{"formula": "TlFe3Te3", "sg": "P21/m", "xc": "r²SCAN", "magnetic moment [μB per atom]": 0.71}
{"formula": "Hg2WO4", "sg": "P2/c", "xc": "an optimally tuned hybrid with spin-orbit coupling", "theoretical band gap [eV]": 3.58}
{"formula": "hexagonal Zr5GeSb3", "sg": "#193", "xc": "r²SCAN", "formation energy [eV per atom]": -0.89}
{"formula": "orthorhombic HClO (hypochlorous acid)", "sg": "#36", "xc": "r2SCAN+rVV10", "magnetic moment [μB per atom]": 0.00}
{"formula": "tetragonal BaPtHgIn2 intermetallic", "sg": "#107", "xc": "the learned potential PET-MAD, at its own relaxed structure and not DFT's", "volume, as a learned potential alone relaxes it [Å³ per atom]": 26.83, "formation energy, as a learned potential alone relaxes it [eV per atom]": -0.665, "energy above rivals, as a learned potential alone relaxes it [meV per atom]": 13}
{"formula": "ThGe2N4", "sg": "I-4", "xc": "r²SCAN", "volume [Å³ per atom]": 14.1}
{"formula": "monoclinic Zn2Ge2SbP3", "sg": "#5", "xc": "HSE06", "magnetic moment [μB per atom]": 0.00}
{"formula": "tetragonal YbRhIn5 intermetallic", "sg": "#123", "xc": "r²SCAN", "formation energy [eV per atom]": -0.52}
{"formula": "monoclinic Zn2PoO3Cl2", "sg": "#11", "xc": "r2SCAN+rVV10", "theoretical band gap [eV]": 3.31}
{"formula": "CaRh2Si2", "sg": "I4/mmm", "xc": "PBEsol", "resistivity at 300 K of a square wire 8 nm wide [μΩ cm]": 21.9}
{"formula": "tetragonal Ba6PbBi2 intermetallic", "sg": "#139", "xc": "r²SCAN", "magnetic moment [μB per atom]": 0.18}
{"formula": "tetragonal Mg2SiC2", "sg": "#122", "xc": "r²SCAN", "volume [Å³ per atom]": 11.9}
{"formula": "hexagonal calcium tungsten nitride CaWN2", "sg": "#194", "case": "temperature: 300", "xc": "Boltzmann equation in PET-MAD, on a structure that the potential relaxed and DFT didn't", "share of the lattice thermal conductivity that is tunnelling between modes at 300 K by the Boltzmann equation in a learned potential [%]": 0.0, "share of the heat-carrying phonons' scattering that is by four-phonon collisions at 300 K by the Boltzmann equation in a learned potential [%]": 3, "free path beyond which half of the heat is carried at 300 K by the Boltzmann equation in a learned potential [nm]": 102.2}
{"formula": "double perovskite barium lutetium tantalate", "xc": "DD-r2SCANH with spin-orbit coupling", "theoretical band gap [eV]": 5.89}
{"formula": "orthorhombic CsScBrCl2", "sg": "#63", "xc": "r2SCAN+rVV10", "density [g/cm³]": 3.74, "energy above competing phases [meV/atom]": 4, "cohesive energy [eV/atom]": 4.05, "states at Fermi level [per eV per atom]": 0.34}
{"formula": "cubic caesium lead iodide", "xc": "r²SCAN", "density [g/cm³]": 4.70, "energy above competing phases [meV/atom]": 41, "cohesive energy [eV/atom]": 2.62}